MgGeTa2Mo2O12 in No. 65 by r2SCAN+rVV10 => rigidity modulus 96 GPa, E-modulus 253 GPa
UHf23CO23N16 in Pm, (001) surface by r2SCAN meta-GGA => specific surface energy 1.25 J/m2
Fe2TaSc in No. 225 by r2SCAN meta-GGA => ΔEf 0.01 eV atom⁻¹
double perovskite Ba2MgWO6 in Fm-3m, (210) surface by r2SCAN meta-GGA => specific surface energy 1.25 J/m2
Hf3Ge(201) slab in No. 86 by r2SCAN meta-GGA => workfunction 3.65 eV
PbBa2O4(101) slab in No. 64 by r2SCAN meta-GGA => specific surface energy 0.79 J/m2
Ga2AuCsS4 in No. 10 by the study of doping limits (r2SCAN+rVV10, against HSE06's band edges) => depth of the n-type pinning level below the bottom of the conduction band 1.92 eV
CaAu(BF4)F6 in R-3 by r2SCAN+rVV10 => volume per atom 12.6 Å³/atom